Simulation summary

At the DD-RSH-CAM level, the point defect Mg_i in 2H-molybdenum disulfide (space group P63/mmc) shows a d_NN(Mg–S) at q = +2 of 2.48 Å, a d_NN(Mg–S) at q = +1 of 2.48 Å and a d_NN(Mg–S) at q = 0 of 2.47 Å.